Simulation summary

With PBEsol with spin–orbit coupling, we obtain for monoclinic ordered W0.75Mo0.25 in P2/m an electron-phonon resistivity at 300 K of 6 uOhm cm.
Calculations on La2IrIn8 in P4/mmm with PBEsol with spin–orbit coupling yield an electron-phonon resistivity at 300 K of 24 uOhm cm.
Calculations on orthorhombic BaIrIn2 in Cmcm with r2SCAN meta-GGA yield an electron-phonon resistivity at 300 K of 36 uOhm cm.
Calculations on NdIrSi3 in I4mm with r2SCAN meta-GGA yield an electron-phonon resistivity at 300 K of 28 uOhm cm.
With r2SCAN meta-GGA, we obtain for Ho3Rh9Sn3Si2 in P-62m an electron-phonon resistivity at 300 K of 36 uOhm cm.
Calculations on B2 PrMg with r2SCAN meta-GGA yield an electron-phonon resistivity at 300 K of 59 uOhm cm.
Calculations on hexagonal YPt2In in P63/mmc with PBEsol with spin–orbit coupling yield an electron-phonon resistivity at 300 K of 26 uOhm cm.
With DFT (PBEsol), we obtain for tetragonal GdNi2P2 in I4/mmm an electron-phonon resistivity at 300 K of 19 uOhm cm.